Crystal	Space group	Case	Functional	Remark	Result
In2Ga3As2Bi3	Imm2	+0.75% biaxial strain in the (001) plane	SOGGA	-	electronic DOS in a window of about ±0.2 eV centered on the Fermi energy 0.114 states/eV per atom
NiPd3InSb	P3m1	-	PBEsol	-	electronic DOS in a window of about ±0.2 eV centered on the Fermi energy 0.555 states/eV per atom
Hf3Zr3PdSb2	P-62m	+1.5% biaxial strain in the (0001) plane	OFR2	-	electronic DOS in a window of about ±0.2 eV centered on the Fermi energy 0.554 states/eV per atom; average in-plane stress (tensile positive) 3.388 GPa
Nb6MnTl	Pm-3	-	rMS-RPBEl	-	electronic DOS in a window of about ±0.2 eV centered on the Fermi energy 0.672 states/eV per atom
EuZnIn	Imm2	+1.6% biaxial strain in the (001) plane, other dimensions held	PBEsol	doubtful	electronic DOS in a window of about ±0.2 eV centered on the Fermi energy 1.741 states/eV per atom
ZrTa2C3	Immm	-	PBEsol	-	electronic DOS in a window of about ±0.2 eV centered on the Fermi energy 0.289 states/eV per atom
TiMoCo	Imm2	on the lattice of WMoCo	vdW-DF-cx	-	electronic DOS in a window of about ±0.2 eV centered on the Fermi energy 1.133 states/eV per atom; average electron speed at the Fermi level 2.395 10⁵ m/s
Hf2WCr2Mo	C2/m	-	revTPSS	-	electronic DOS in a window of about ±0.2 eV centered on the Fermi energy 0.551 states/eV per atom
TaCu2In	P4/mmm	-	v2-sregTM	-	electronic DOS in a window of about ±0.2 eV centered on the Fermi energy 0.419 states/eV per atom; average electron speed at the Fermi level 7.079 10⁵ m/s
NbTiN	P4/nmm	-	AM05	-	electronic DOS in a window of about ±0.2 eV centered on the Fermi energy 0.403 states/eV per atom
La2YO2	I4/mmm	+2.4% uniaxial strain along [100]	HSE06	-	electronic DOS in a window of about ±0.2 eV centered on the Fermi energy 0.741 states/eV per atom
ZrSi4C3Ge2	Imm2	-	r2SCAN+rVV10	-	electronic DOS in a window of about ±0.2 eV centered on the Fermi energy 0.241 states/eV per atom
Hg3RbK2Bi2	P3m1	-	HSE06	-	electronic DOS in a window of about ±0.2 eV centered on the Fermi energy 0.257 states/eV per atom
Fe2Co3	P3m1	-	PBEsol	doubtful	electronic DOS in a window of about ±0.2 eV centered on the Fermi energy 1.211 states/eV per atom; spin polarisation near the Fermi level -44.50 %
La2AlSi2	Immm	on the lattice of Sc2AlSi2	PBEsol	-	electronic DOS in a window of about ±0.2 eV centered on the Fermi energy 0.567 states/eV per atom
SrFe2Se4	I4/m	+1.6% biaxial strain in the (001) plane	v2-sregTM	-	electronic DOS in a window of about ±0.2 eV centered on the Fermi energy 0.803 states/eV per atom; spin polarisation near the Fermi level 27.83 %; max. atomic spin moment ms 1.922 Bohr magnetons